r2SCAN + spin-orbit coupling predicts that Cu2CdGeSe4 in Pc, #7 (remark: The undoped crystal's own electrons and holes change the coefficient by 10 μV/K or more up to 10¹⁸ per cm³ at 300 K, up to 10¹⁹ at 600 K and up to 10²⁰ at 900 K, and the second set's often at heavier doping and lower temperature too. Those values, of which some even have their sign reversed, hang on the gap, and on giving electrons and holes the same relaxation time. r2SCAN usually makes a gap too narrow. HSE06 gives these bands a gap of 0.85 eV) has an intrinsic thermopower along the third most conductive direction at 300 K of -269 μV/K, an intrinsic thermopower along the third most conductive direction at 600 K of -154 μV/K and an intrinsic thermopower along the third most conductive direction at 900 K of -114 μV/K.
HSE06 + spin-orbit coupling predicts that PbP7 in P21/c has a S (undoped, highest-σ direction, 600 K) of 897 μV/K, a S (undoped, highest-σ direction, 900 K) of 679 μV/K, a Seebeck coeff. (intrinsic, 2nd most conductive direction, 600 K) of -170 μV/K, a Seebeck coeff. (intrinsic, 2nd most conductive direction, 900 K) of -71 μV/K, an intrinsic thermopower along the third most conductive direction at 600 K of -324 μV/K and an intrinsic thermopower along the third most conductive direction at 900 K of -287 μV/K.
r2SCAN + spin-orbit coupling gives SnIrS in P2_1/c, #14 (remark: The undoped crystal's own electrons and holes change the coefficient by 10 μV/K or more up to 10¹⁹ per cm³ at 600 K and up to 10¹⁹ at 900 K, and the second set's often at heavier doping and lower temperature too. Those values hang on the gap, and on giving electrons and holes the same relaxation time. r2SCAN usually makes a gap too narrow. HSE06 gives these bands a gap of 0.70 eV) an intrinsic thermopower along the third most conductive direction at 300 K of -202 μV/K, an intrinsic thermopower along the third most conductive direction at 600 K of -140 μV/K and an intrinsic thermopower along the third most conductive direction at 900 K of -119 μV/K.
r2SCAN + spin-orbit coupling gives YbCdGe in P-62m, #189 (remark: The undoped crystal's own electrons and holes change the coefficient by 10 μV/K or more up to 10²¹ per cm³ at 300 K, up to 10²¹ at 600 K and up to 10²¹ at 900 K, and the second set's often at heavier doping and lower temperature too. Those values, of which some even have their sign reversed, hang on the overlap, and on giving electrons and holes the same relaxation time. r2SCAN can close a real gap) an undoped Seebeck coefficient at 300 K of -109 μV/K, an undoped Seebeck coefficient at 600 K of -128 μV/K and an undoped Seebeck coefficient at 900 K of -101 μV/K.